Task: estimate the r2SCAN result for copper(III) fluoride (CuF3) (Im-3, #204).
Answer: electron effective mass 4.60 m₀

Task: estimate the r2SCAN result for AuZn (P2/m, #10).
Answer: ρλ along the worst axis 9.26 ×10⁻¹⁶ Ω m²

Task: estimate the r2SCAN result for Y3Ru3Zn8 (Immm, #71).
Answer: bare intraband plasma frequency ħω_p 3.10 eV, lowest of the three principal unscreened plasma energies 2.47 eV, lowest plasmon energy 13.98 eV, Q_LSP (−ε′/ε″) at 633 nm 0.41, solar absorptance of an opaque sample 34 % and daylight transmission at 10 nm thickness 22 %

Task: estimate the HSE06 result for RaCdGe (P63/mmc, #194).
Answer: computed SOC-corrected band gap 0.00 eV

Q: What does r2SCAN+U give for Mn5SnO8 (P1)?
A: The O 2p orbital occupancy per atom is 5.1 and the DOS-weighted average of E − E_VBM over occupied O 2p states is -4.50 eV.

Task: estimate the r2SCAN result for Hf2CoIrSb2 (Pm).
Answer: electron effective mass mn* (density of states) 2.4 m₀, conduction band effective density of states Nc at room temperature 9.2e+19 cm⁻³, energy separation to the next conduction band 0.25 eV, hole effective mass mh* 0.86 m₀, hole density-of-states effective mass 1.4 m₀ and effective density of states at the valence band edge at room temperature 4.4e+19 cm⁻³

Task: estimate the r2SCAN+U+rVV10 result for cesium hexachlorotitanate(III) (Cs3TiCl6) (C2/c, #15).
Answer: elastic constant C44 9.6 GPa, elastic constant C55 8.8 GPa, elastic constant C66 8.2 GPa, elastic constant C15 0.2 GPa, elastic constant C25 0.5 GPa and elastic constant C35 1.6 GPa

Q: What does r2SCAN give for La3Cu2 (P4/mbm, #127)?
A: The bare intraband plasma frequency ħω_p is 3.03 eV, the lowest of the three principal unscreened plasma energies is 2.88 eV, the lowest plasmon energy is 10.93 eV, the Q_LSP (−ε′/ε″) at 633 nm is 0.84, the solar absorptance of an opaque sample is 31 % and the daylight transmission at 10 nm thickness is 32 %.

Q: What does HSE06 give for CoMnCrO4 (P4122, #91)?
A: The computed minimum direct band gap is 3.32 eV.

Q: What does r2SCAN give for Ir2InAl (P4/mmm, #123)?
A: The V/N is 15.1 Å³ per atom.

Task: estimate the r2SCAN result for Ta2Fe5AlB2 (P4/mbm, #127).
Answer: B 2p orbital occupancy per atom 2.7 and normalized first moment of the occupied B 2p projected density of states about EF -4.33 eV

Task: estimate the r2SCAN result for ErV2Al20 (Fd-3m, #227).
Answer: plasma frequency ωp 2.70 eV, rms Fermi velocity ⟨v_F²⟩^(1/2) 3.76 ×10⁵ m/s and product of resistivity and mean free path 28.4 ×10⁻¹⁶ Ω m²

Task: estimate the r2SCAN result for HfCuSi (Pnma, #62).
Answer: reflectance at 450 nm 45 %, reflectance at 550 nm 50 %, reflectance at 633 nm 48 % and reflectance at 650 nm 48 %

Q: What does r2SCAN+U give for RbFeSbF6 (P1, #1)?
A: The local magnetic moment on Fe is 3.36 Bohr magnetons.

Q: What does r2SCAN give for Ba2MgRhO6 (Fm-3m)?
A: The Curie-Weiss temperature θCW is -243 K.

Q: What does r2SCAN + SOC give for Ag3Sc3HfSe8 (R-3m, #166)?
A: The valence-band spin splitting is 0.00 meV, the linear spin-splitting coefficient for holes is 0.00 eV Å, the spin-orbit-induced spin splitting in the conduction band is 0.00 meV and the conduction band spin splitting parameter αc is 0.00 eV Å.

Q: What does r2SCAN+rVV10 shifted to the HSE06 gap give for RbGdP2S6 (P-1, #2)?
A: The direct absorption onset at α = 1 μm⁻¹ is 3.60 eV, the computed onset–gap separation (E_onset − E_gap) is 0.21 eV, the direct absorption onset at α = 10 μm⁻¹ is 4.33 eV, the absorption coefficient at 589 nm from direct transitions is 0.00 per μm and the theoretical maximum power conversion efficiency of a 0.5 μm thick solar cell from direct absorption is 0.8 %.

Task: estimate the r2SCAN result for YZr2Fe (Immm).
Answer: Zr–Fe nearest-neighbor distance 2.66 Å and Y–Fe nearest-neighbor distance 3.05 Å

Q: What does HSE06 give for InTiVF6 (C2/c)?
A: The computed minimum direct band gap is 2.79 eV.

Q: What does r2SCAN give for FePd2Ag (R3m, #160)?
A: The bare intraband plasma frequency ħω_p is 6.52 eV, the lowest of the three principal unscreened plasma energies is 5.56 eV, the Q_LSP (−ε′/ε″) at 633 nm is 0.39, the solar absorptance of an opaque sample is 33 %, the daylight transmission at 10 nm thickness is 27 % and the width of the hyperbolic region is 0.00 eV.

Task: estimate the r2SCAN result for Ta3Ir4Zn (P4/mmm).
Answer: ρλ along the worst axis 10.5 ×10⁻¹⁶ Ω m²

Q: What does r2SCAN+rVV10 give for BaIn2SnBi2 (Pmc21)?
A: The Fermi-level DOS including spin-orbit effects is 0.40 per eV per atom.

Q: What does r2SCAN give for LaMgPt (P-62m, #189)?
A: The Mg–Pt nearest-neighbor distance is 2.75 Å and the La–Pt nearest-neighbor distance is 3.11 Å.

Task: estimate the r2SCAN result for W5NiIr4 (P4/mmm).
Answer: bare intraband plasma frequency ħω_p 6.17 eV, lowest of the three principal unscreened plasma energies 4.46 eV, solar absorptance of an opaque sample 37 %, daylight transmission at 10 nm thickness 15 %, width of the hyperbolic region 0.00 eV and average imaginary part of the interband relative permittivity (800–2500 nm) 35